Computed values

DFT-r2SCAN predicts that CsSnI2Br perovskite (space group P4/mmm, No. 123) (chemically ordered, P4/mmm) has a lattice constant a of 6.241 Å, a lattice constant c of 5.810 Å, a density of 4.295 g/cm³ and a mean distance to the nearest neighbour of 3.263 Å.

PBE+D3(BJ) gives CdI2-type magnesium dibromide (biaxial ε∥ = +1%, (0001) plane) a volume of 26.7 Å³ per atom.

DFT-r2SCAN gives calcite CaCO3 (space group R-3c) (-0.8% biaxial strain in the (0001) plane) a hole mass (harmonic mean over directions) of 2.623 m_e, an energy relative to the unstrained cell of 0.794 meV/atom and a mean in-plane stress, positive in tension of -1.136 GPa.

PBE+D3(BJ) gives Cd2AsI (space group R3m, No. 160) (remark: doubtful) a shear modulus (Hill average) of 6.18 GPa, a Young's modulus (Hill average) of 17.19 GPa, an elastic constant C11 of 54.91 GPa, an elastic constant C12 of 39.01 GPa, an elastic constant C13 of 9.80 GPa and an elastic constant C33 of 33.06 GPa.

DFT-PBE gives ordered Hf0.5Zr0.5N (space group P4/nmm, No. 129) (biaxial ε∥ = -2.4%, (110) plane) a computed band gap of 0.00 eV.

SCAN predicts that an isolated sheet of germanium(IV) selenide (GeSe2) has an ionization potential of 5.19 eV.

DFT-PBE predicts that CoAu2Ag (space group Pmm2, No. 25) (under biaxial strain of +1.5% in the (001) plane, other dimensions fixed) has a mean distance to the nearest neighbour of 2.825 Å, a shortest distance from Ag to its first shell of neighbours of 2.825 Å and a longest distance from Ag to its first shell of neighbours of 2.946 Å.

MS2 predicts that zinc pyroarsenate (Zn2As2O7) (space group C2/m, No. 12) (+2% uniaxial strain parallel to [010]) has a computed smallest direct gap of 2.728 eV.

PET-MAD-S 1.6 (machine-learned potential) predicts that Sr2TiNbO6 (space group P4/mmm, No. 123) (biaxial ε∥ = +1%, (001) plane) has an energy relative to the unstrained cell of 2.940 meV/atom and a mean in-plane stress, positive in tension of 3.680 GPa.

TPSS gives LuYAl2O6 (space group P-3m1, No. 164) a hole mass (harmonic mean over directions) of 1.173 m_e.

vdW-DF-C09 gives LuFe6Ge3Si3 (space group P-6m2) (+0.8% uniaxial strain along [0001]) a net moment of 0.54 μB per atom.

DFT-PBEsol gives Cu3Zn2S5 (space group I4/mmm, No. 139) an energy of formation of -0.30 eV per atom.